| Crystal | Space group | Case | Theory | Remark | Result |
|---|---|---|---|---|---|
| AgSeVO5 | Pbcm | -1.5% biaxial strain in the (100) plane | PBEsol | - | hole mass (harmonic mean over directions) 2.563 m_e; energy relative to the unstrained cell 2.223 meV/atom; mean in-plane stress, positive in tension -1.575 GPa |
| tetragonal ordered Mg0.5Zn0.5O | P-4m2 | -2.4% (110) biaxial strain | r2SCAN | - | hole mass (harmonic mean over directions) 0.891 m_e; energy relative to the unstrained cell 4.984 meV/atom; mean in-plane stress, positive in tension -2.898 GPa |
| MgZnSiO4 | C2/m | -3% uniaxial strain along [010], other dimensions held | GLLB-SC | doubtful | hole mass (harmonic mean over directions) 1.675 m_e |
| monoclinic BaSrIn2O5 | Cc | uniaxially strained by +1% along [100] | r2SCAN | doubtful | hole mass (harmonic mean over directions) 0.716 m_e |
| monoclinic La3AgAu2O6 | C2/m | - | revPBE | doubtful | hole mass (harmonic mean over directions) 1.671 m_e |
| monoclinic Ga3PAs2 | Cm | uniaxially strained by +2.4% along [001] | GLLB-SC | - | hole mass (harmonic mean over directions) 0.153 m_e |
| orthorhombic ordered Hf0.5Ti0.5O2 | Pmc21 | -0.75% (100) biaxial strain | r2SCAN+D3(BJ)-ATM | - | hole mass (harmonic mean over directions) 3.842 m_e |
| trigonal zinc silicon nitride (ZnSiN2) | P3m1 | - | PBEsol | - | hole mass (harmonic mean over directions) 0.619 m_e; shear modulus (Hill average) 94.31 GPa; Young's modulus (Hill average) 241.6 GPa; elastic constant C11 319.3 GPa; elastic constant C12 125.3 GPa |
| Al3PAs2 | P3m1 | +3% shear strain between [11-20] and [0001] | PBE+D3 | - | hole mass (harmonic mean over directions) 0.276 m_e |
| tetragonal PbTi2GeO6 | P4mm | - | r2SCAN | - | hole mass (harmonic mean over directions) 0.712 m_e |
| monoclinic Pb3Ti2SnO9 | Pm | +2.25% (001) biaxial strain | PBEsol | - | hole mass (harmonic mean over directions) 0.621 m_e; energy relative to the unstrained cell 8.264 meV/atom; mean in-plane stress, positive in tension 4.624 GPa |
| monoclinic ordered PbMgS1.75Se0.25 | Cm | (100) plane strained biaxially by +1%, remaining dimensions unchanged | WC | - | hole mass (harmonic mean over directions) 0.425 m_e |
| orthorhombic BaPbSn2O6 | Amm2 | +0.5% (001) biaxial strain | PBE+D3(BJ) | - | hole mass (harmonic mean over directions) 1.446 m_e |
| monoclinic SnSi3CGe3 | Cm | (001) plane strained biaxially by -2.25%, remaining dimensions unchanged | PBE | doubtful: the gap is so narrow that the bands may be inverted | hole mass (harmonic mean over directions) 0.196 m_e |
| HfGeO4 | Cmmm | - | PBEsol | - | hole mass (harmonic mean over directions) 1.730 m_e |
| Ga2Al5As7 | C2 | C2 order with 48% unlike pairs | PBEsol | - | hole mass (harmonic mean over directions) 0.190 m_e |